compound  case  theory  remark  quadrupole coupling constant C_Q of ¹¹⁵In [MHz]
InGaZnO4 quenched into the amorphous state at 270 K ps⁻¹  In atom (bonded to 5 O; to 6 O without the defect; 2.54 Å from the defect) at an O vacancy (charge +2; the missing O was bonded to 1 In, 1 Ga and 1 Zn; nearest metals Zn at 2.1 Å, In at 2.5 Å, Ga at 3.0 Å, Ga at 3.1 Å and Ga at 3.5 Å)  HSE06 on r2SCAN geometries  such values missed their lab check, which had only other elements; a learned potential made the glass  316
amorphous indium gallium zinc oxide with an atomic ratio of In:Ga:Zn = 4:1:1  In atom (bonded to 5 O; 3.90 Å from the defect) at an O vacancy holding one H (charge -1; as H on metal; the missing O was bonded to 2 In, 1 Ga and 1 Zn; nearest metals Zn at 1.8 Å, In at 1.8 Å, Zn at 2.5 Å, In at 2.7 Å and In at 3.5 Å)  HSE06 on r2SCAN geometries  such values missed their lab check, which had only other elements; a learned potential made the glass; it may ionize in a larger cell; metals trap two of the electrons, and in HSE06 such forms are almost never as stable as charge +1  -235
amorphous indium gallium zinc oxide with an atomic ratio of In:Ga:Zn = 2:1:1  In atom (bonded to 5 O; to 6 O without the defect; 2.20 Å from the defect) at an O vacancy (charge 0; the missing O was bonded to 2 In, 1 Ga and 1 Zn; nearest metals Ga at 1.7 Å, In at 2.0 Å, In at 2.2 Å, Zn at 2.2 Å and Zn at 3.1 Å)  LAK on r2SCAN geometries  such values missed their lab check, which had only other elements; a learned potential made the glass; it may ionize in a larger cell  -136